{"formula": "Ta3NbRu12", "sg": "Im-3m", "xc": "optB88-vdW", "remark": "doubtful: it includes the strain energy of another functional's geometry", "ΔE_mix vs. Pm-3m NbRu3 and Pm-3m TaRu3 [meV per atom]": -0.666}